Calculated properties

formula; space group; method; remark; formation energy [eV/atom]; observed
rhombohedral TbTlS2; R-3m; MACE-MPA-0 (machine-learned potential); -; -1.50; -
Fe7Ni5; Pmm2; SevenNet-l3i5 (machine-learned potential); -; 0.01; -
orthorhombic Mo3C2; Cmcm; GGA-PBEsol; -; -0.12; Mo3C2 (phase not stated): formation enthalpy -64 kJ/mol
trigonal PbZnTe2; P3m1; r2SCAN meta-GGA; -; -0.40; -
orthorhombic CaMg2Ir; Cmcm; DFT-LDA; doubtful: it includes the strain energy of another functional's geometry; -0.32; -
Zr2I5Br; Amm2; PET-OMat-S+D3(BJ) (machine-learned potential); -; -1.35; -
orthorhombic Y3Co3Sn; Cmcm; HSE06 hybrid DFT; doubtful: the cell isn't fully relaxed; -0.35; -
tetragonal WCo4Al5; P4/mmm; BEEF-vdW; -; -0.46; -
trigonal NaPb3Ta2O9; P-3m1; BEEF-vdW; doubtful: it includes the strain energy of another functional's geometry; -1.94; -
tetragonal NaHSe; P4/nmm; PET-OMAD-S+D3(BJ) (machine-learned potential); -; -0.56; NaHSe (phase not stated): formation enthalpy -27.8 kcal/mol (298 K)
hexagonal LuTi3N4; P63/mmc; BEEF-vdW; doubtful: it includes the strain energy of another functional's geometry; -1.59; -
cubic YRhZn4; F-43m; r2SCAN meta-GGA; -; -0.52; -
monoclinic Ba3IrO6; C2/m; mBEEF; doubtful: it includes the strain energy of another functional's geometry; -2.23; -
trigonal MoSnO2; P3m1; RPA@r2SCAN; -; -1.19; -
orthorhombic GeCPb6; Cmm2; AM05; doubtful: it includes the strain energy of another functional's geometry; 0.49; -
tetragonal AgBiTe2; P4/mmm; HSE06 hybrid DFT; doubtful: it includes the strain energy of another functional's geometry; -0.09; -
trigonal NbTi2S2Se4; P3m1; r2SCAN+D3(BJ); -; -1.18; -
Ir7Pd2; P-31m; HSE06 hybrid DFT; -; 0.10; -
rhombohedral Ti3FeS6; R-3; HSE06 hybrid DFT; doubtful: it includes the strain energy of another functional's geometry; -1.23; -
cubic ZrOs2Sn; Fm-3m; r2SCAN meta-GGA; -; -0.31; -
hexagonal Mg3Y3PtAuAl; P-6; BEEF-vdW; -; -0.63; -
monoclinic Nb2PdS4; C2/m; SOGGA; -; -0.98; -
cubic LiPt2; Fd-3m; OFR2; -; -0.40; -
Ca3Ga2O6; I4/mmm; r2SCAN meta-GGA; -; -2.71; -